Formula, Symmetry, Theory, Result, observed
orthorhombic Ca2Ta2O7, Imma, DFT-HSE06, computed smallest direct gap 5.07 eV, -
trigonal HgInSbTe, P3m1, DFT-HSE06, computed smallest direct gap 0.10 eV, -
triclinic KBi(IO3)3(OH), P-1, r2SCANh, computed smallest direct gap 4.44 eV; computed fundamental gap including spin–orbit effects 4.05 eV; mass per unit volume 5.30 g cm⁻³; energy above the lowest-energy combination of other phases 10 meV/atom, -
α-PbO2-type GeO2, -, DFT-HSE06, computed smallest direct gap 4.07 eV; mass per unit volume 6.37 g cm⁻³; energy above the lowest-energy combination of other phases 39 meV/atom, "GeO2 (amorphous): density = 3.647 g/cm³; GeO2 (rutile, P42/mnm): band gap = 4.68 eV"
monoclinic SrB2O4, P21/c, DFT-HSE06, computed smallest direct gap 8.09 eV, -
RhTeI, R3m, HSE06+D3, computed smallest direct gap 1.62 eV; computed fundamental gap including spin–orbit effects 0.19 eV; mass per unit volume 7.66 g cm⁻³; energy above the lowest-energy combination of other phases 56 meV/atom, -
monoclinic MgTe9, C2, DFT-HSE06, computed smallest direct gap 1.25 eV, -
rhombohedral ordered Ge0.9Si0.1, R3m, DFT-HSE06, computed smallest direct gap 0.89 eV, -
rhombohedral Be3TaBO7, R3m, DFT-r2SCAN, computed smallest direct gap 4.14 eV, -
monoclinic CsI2Cl5, P21, r2SCAN+rVV10, computed smallest direct gap 2.32 eV, -
hexagonal Sr3Mg6Si5, P63/m, DFT-HSE06, computed smallest direct gap 0.74 eV, -
tetragonal Be2PdS3, P42/mmc, DFT-HSE06, computed smallest direct gap 2.55 eV, -